Compound, Symmetry, System, Theory, Remark, Result
Hg2Zn4S3Se3, P3m1, "Bi_{Hg} (site 2 of 2), 1 out of 8", r²SCAN, -, lattice constant a 4.023 Å; lattice constant c 20.20 Å; mean distance from the doped site to its 4 nearest neighbours 2.736 Å; change in volume per atom 1.669 %
Ba2Sr2S3O, I4/mmm, -, MACE-MPA-0+D3(BJ) (machine-learned potential), -, volume 28 Å³ per atom
Fe2PdNi6, -, "film with its surfaces parallel to the (001) planes, around 7 Å in thickness, indices relative to the ordered structure's axes", r²SCAN, -, net moment 1.2 μB per atom
LiTaIrAl, F-43m, "(110) surface plane, 15.1-Å-thick slab", vdW-DF-C09, -, work function 3.4 eV
ZrSnSe2S2, P-4, "V_{Sn}× (next to 4 Se), periodic cell with 24 atoms", r²SCAN, -, mean outward shift of the defect site's first shell of neighbours -0.827 Å; largest shift of a host atom 1.190 Å
ZnGeO3, Pnma, "Si substituting for Zn, 1 in 8", PBEsol+D3(BJ), doubtful: it includes the strain energy of another functional's geometry, substitution energy 1.8 eV
SrAgZn2In, C2, "Pd_{Ag}, 1 out of 5", r2SCAN+SOC, -, density of states within about 0.4 eV of the Fermi level 0.482 states/eV per atom
Pd2Bi2TeSe, P21, -, SCAN, doubtful: it includes the strain energy of another functional's geometry, energy of mixing from PdBiSe and PdBiTe in the P213 structure 9.260 meV/atom
ZrIr6Al5, Cmmm, -, PBEsol, -, energy of formation -0.9 eV per atom
TiMnFe2Ir2Al2, P-4m2, -, PBEsol+DMFT, -, largest lasting moment of a d shell in the paramagnet 3.237 μB; largest instantaneous moment of a d shell 3.468 μB
MgIrP, P2_1/c, "Pt_{Ir}, 1 out of 8", r²SCAN, -, lattice constant a 5.335 Å; lattice constant b 5.174 Å; lattice constant c 7.545 Å; mean distance from the doped site to its 3 nearest neighbours 2.366 Å; change in volume per atom 0.451 %
CdZnSeTe, I2_12_12_1, "Te_{Zn}×, periodic cell with 32 atoms", PBEsol, -, calculated widest gap near the Fermi level 0.471 eV; calculated gap between filled and empty levels 0.471 eV
CrNiGe, Cmcm, -, PBEsol, -, lattice constant a 4.077 Å; lattice constant b 6.981 Å; lattice constant c 5.130 Å
Sr2CdSb2, Cmc2_1, "(100) surface plane, 9.5-Å-thick slab", PBEsol, -, ionization potential 3.9 eV
Cu2SnBr6, R-3, "free-standing 2D crystal, 1 layer thick", HISS, -, calculated smallest direct gap 2.284 eV
LiLa2FeO6, R-3, "vanadium substituting for iron, 1 out of 4", EV93, not the ground state, net spin moment of the cell 8.994 μB; largest spin moment on one atom 2.394 μB
GeTe, P3m1, "free-standing 2D crystal, 3-layer", HSE06, -, calculated smallest direct gap 1.371 eV
Hf5In3, P4/mmm, "(110) surface plane, 8.7-Å-thick slab", r2SCAN+D3(BJ), -, density of states within about 0.2 eV of the Fermi level 1.035 states/eV per atom
Ca3PdIn3Ge2, P-62m, "(10-10) surface plane, 12.6-Å-thick slab", r²SCAN, -, work function 3.2 eV
ScVO3, R-3, "(11-20) surface plane, 5.1-Å-thick slab", PBEsol, -, work function 3.6 eV
Hf3Co, Pm-3n, -, PBEsol+DMFT, -, largest lasting moment of a d shell in the paramagnet 0.228 μB; largest instantaneous moment of a d shell 1.525 μB; mass enhancement of the quasiparticles 1.152
Sr5SSe4, I4/mmm, -, r2SCANh, -, calculated band gap 3.2 eV
CaCuPtGe2, I-4m2, -, PET-OMAD-S (machine-learned potential), without LO-TO splitting, top optical phonon 242 cm⁻¹
La4RuSn, C2/c, "Sr_{La} (next to 8 La, 2 Ru and 2 Sn), 1 out of 16", HISS, "doubtful: the cells may differ in a second way, such as a distortion that only some of them made, so their differences needn't come from the stated change", density of states within about 0.4 eV of the Fermi level 0.693 states/eV per atom